1. Cd5HgS2Se4 in P3: r²SCAN energy of formation -0.69 eV per atom